Simulation summary

RPBE//r2SCAN+rVV10 run on initially bare cubic TaN(100) after substitution of 2.6 N per nm², each by 3 F, 0.77 nm^2 surface supercell (remark: r2SCAN+rVV10's magnetism here may be an artefact; the starting surface has a lower form) finished: work function = 5.13 eV, change in work function from the unmodified surface = 2.19 eV
r2SCAN with HSE06 band edges run on Ge-I, Ta interstitial defect (Ta_i), at the chemical-potential limit giving the lowest formation energy, Δμ(Ta) = -0.67 eV (elemental reference) (remark: an unsure finite-size correction; a lower state may be missing; not checked against measurements) finished: formation energy with the Fermi level at midgap = 4.89 eV
rev-vdW-DF2 run on SiH3SiH(a) → SiH3(a) + SiH(a) on the Si-terminated (111) surface of TiSi2 with the C54 structure (remark: this method missed its lab check; the saddle has no imaginary mode on a rigid slab) finished: reaction barrier measured from the adsorbed reactant = 0.30 eV
PBEsol run on hydroxylated m-HfO2(-111) (2.3 terminal OH and 2.3 μ-OH per nm²), band of the Si-N stretch of N bonded to two C, Hf and Si (mixed with the skeletal bend at N bonded to two C, Hf and Si; symmetric Si-C stretch of CH3 bonded to Si; one mode per cell) at the reacting site after the step O-H* + SiMe2(NMe2)2 → O-SiMe2(NMe2)* + HNMe2, supercell cross-section 1.3 nm² (remark: not checked against measurements; the product may have lower forms) finished: infrared intensity I⊥ (per cell, field perpendicular to the surface plane) = 12 km/mol
PBEsol run on W vacancy in a stack of orthorhombic Hf0.5Zr0.5O2 between W(001) electrodes with 6.0 more O per nm², electrode termination layer at interface 1, bonded to 2 O and 6 W atoms, sheet density 7.5×10¹³/cm² (remark: one site in one model; includes another atom's leaving its site; includes a wider rearrangement of the stack; not checked against measurements) finished: formation energy at the electrode's Fermi level (against bcc W) = 1.47 eV
r2SCAN run on indium zinc oxide (amorphous, 2 In per 1 Zn), O atom (bonded to 3 In and 1 Zn; 2.75 Å from the defect) at interstitial H (charge +1; as a hydroxyl; nearest metals Zn at 2.4 Å, In at 2.7 Å, In at 2.7 Å, Zn at 2.8 Å and In at 2.9 Å) (remark: such values missed their lab check; a learned potential made the glass; includes a lasting rearrangement of the glass; the sign means little, as η is near 1) finished: ¹⁷O quadrupolar coupling constant C_Q = 2.87 MHz, quadrupole asymmetry parameter η = 0.94
r2SCAN+rVV10 run on La2Si2O7 in the amorphous state, reaction Si-O + H2O → Si-OH + H-O of one molecule with one Si-O bond, one scissile bond of 1.62 Å chosen for a low-energy product, 4 O around the attacked Si, 1 Si and 2 La around the leaving O at 100° and 145° to the scissile bond (remark: a learned potential made the glass; other bonds change too) finished: ΔE_ZPE (free gas + empty glass → pre-reactive complex) = 0.12 eV, zero-point vibrational energy correction to the reaction energy (isolated molecule and bare glass as reactants) = 0.11 eV
PBEsol ΔSCF on r2SCAN+rVV10 geometries run on (101)-oriented α-cristobalite SiO2 with a single-silanol surface concentration of 4.9 × 10¹⁴ cm⁻², O atom (bonded to C and Hf; one of 4 alike) of intact adsorbed Hf(OiPr)4, 0.61 nm⁻² coverage (remark: its lab check passed, but had no case like this; at best metastable, as a reacted form is lower) finished: O 1s BE (vs. E_vac of the adsorbate-free surface, one-point calibration to experiment) = 536.32 eV, XPS chemical shift of O 1s from the substrate component = -1.62 eV